Computed values

With r2SCAN, we obtain for Sc4PdIn12 in Im-3m, cubic a ratio of absorption cross-section to particle volume for a small sphere suspended in water at wavelengths of 400 to 700 nm of 13 μm²/μm³ and a ratio of absorption cross-section to particle volume for a small sphere suspended in water at wavelengths of 700 to 1350 nm of 3.9 μm²/μm³.
With r2SCAN, we obtain for Sr2Pt4AuSi3 in P-4m2, tetragonal a ratio of absorption cross-section to particle volume for a small sphere suspended in water at wavelengths of 400 to 700 nm of 24 μm²/μm³ and a ratio of absorption cross-section to particle volume for a small sphere suspended in water at wavelengths of 700 to 1350 nm of 5.9 μm²/μm³.
Calculations on Pt2ZnIn2 in Immm, orthorhombic with r2SCAN yield a ratio of absorption cross-section to particle volume for a small sphere suspended in water at wavelengths of 400 to 700 nm of 21 μm²/μm³ and a ratio of absorption cross-section to particle volume for a small sphere suspended in water at wavelengths of 700 to 1350 nm of 6.2 μm²/μm³.
With r2SCAN+rVV10, we obtain for Tl3CuTe2Se6 in C2/m a ratio of absorption cross-section to particle volume for a small sphere suspended in water at wavelengths of 400 to 700 nm of 12 μm²/μm³ and a ratio of absorption cross-section to particle volume for a small sphere suspended in water at wavelengths of 700 to 1350 nm of 2.8 μm²/μm³.
With r2SCAN, we obtain for Ag6Zn5Sn in P2/m, monoclinic a ratio of absorption cross-section to particle volume for a small sphere suspended in water at wavelengths of 400 to 700 nm of 13 μm²/μm³ and a ratio of absorption cross-section to particle volume for a small sphere suspended in water at wavelengths of 700 to 1350 nm of 2.3 μm²/μm³.
Calculations on Sr2PdCuP2 in P-6m2 with r2SCAN yield a ratio of absorption cross-section to particle volume for a small sphere suspended in water at wavelengths of 400 to 700 nm of 16 μm²/μm³ and a ratio of absorption cross-section to particle volume for a small sphere suspended in water at wavelengths of 700 to 1350 nm of 11 μm²/μm³.
Calculations on Ca2MgSnN in P4/mmm, tetragonal with r2SCAN yield a ratio of absorption cross-section to particle volume for a small sphere suspended in water at wavelengths of 400 to 700 nm of 12 μm²/μm³ and a ratio of absorption cross-section to particle volume for a small sphere suspended in water at wavelengths of 700 to 1350 nm of 12 μm²/μm³.
With r2SCAN, we obtain for Sc4RuAu3 in P4/mmm, tetragonal a ratio of absorption cross-section to particle volume for a small sphere suspended in water at wavelengths of 400 to 700 nm of 22 μm²/μm³ and a ratio of absorption cross-section to particle volume for a small sphere suspended in water at wavelengths of 700 to 1350 nm of 8.2 μm²/μm³.
Calculations on In3Sn in I4/mmm, tetragonal with r2SCAN yield a ratio of absorption cross-section to particle volume for a small sphere suspended in water at wavelengths of 400 to 700 nm of 4.2 μm²/μm³ and a ratio of absorption cross-section to particle volume for a small sphere suspended in water at wavelengths of 700 to 1350 nm of 1.3 μm²/μm³.
Calculations on Y3ScMg4 in P4/mmm, tetragonal with r2SCAN yield a ratio of absorption cross-section to particle volume for a small sphere suspended in water at wavelengths of 400 to 700 nm of 21 μm²/μm³ and a ratio of absorption cross-section to particle volume for a small sphere suspended in water at wavelengths of 700 to 1350 nm of 6.9 μm²/μm³.
Calculations on ZrRhIrCu in Pmmm, orthorhombic with r2SCAN yield a ratio of absorption cross-section to particle volume for a small sphere suspended in water at wavelengths of 400 to 700 nm of 7.8 μm²/μm³ and a ratio of absorption cross-section to particle volume for a small sphere suspended in water at wavelengths of 700 to 1350 nm of 4.1 μm²/μm³.
With r2SCAN+rVV10, we obtain for AuSnSe in Pnma, orthorhombic a ratio of absorption cross-section to particle volume for a small sphere suspended in water at wavelengths of 400 to 700 nm of 13 μm²/μm³ and a ratio of absorption cross-section to particle volume for a small sphere suspended in water at wavelengths of 700 to 1350 nm of 4.4 μm²/μm³.
Calculations on MgAgAu2 in I4/mmm with r2SCAN yield a ratio of absorption cross-section to particle volume for a small sphere suspended in water at wavelengths of 400 to 700 nm of 23 μm²/μm³ and a ratio of absorption cross-section to particle volume for a small sphere suspended in water at wavelengths of 700 to 1350 nm of 1.8 μm²/μm³.
With r2SCAN, we obtain for YCoCuSi2 in I-4m2 a ratio of absorption cross-section to particle volume for a small sphere suspended in water at wavelengths of 400 to 700 nm of 16 μm²/μm³ and a ratio of absorption cross-section to particle volume for a small sphere suspended in water at wavelengths of 700 to 1350 nm of 6.7 μm²/μm³.
Calculations on HfRh4Ga3 in P4/mmm, tetragonal with r2SCAN yield a ratio of absorption cross-section to particle volume for a small sphere suspended in water at wavelengths of 400 to 700 nm of 11 μm²/μm³ and a ratio of absorption cross-section to particle volume for a small sphere suspended in water at wavelengths of 700 to 1350 nm of 5.7 μm²/μm³.
With r2SCAN, we obtain for Ca2IrIn3 in P63/mmc a ratio of absorption cross-section to particle volume for a small sphere suspended in water at wavelengths of 400 to 700 nm of 16 μm²/μm³ and a ratio of absorption cross-section to particle volume for a small sphere suspended in water at wavelengths of 700 to 1350 nm of 5.6 μm²/μm³.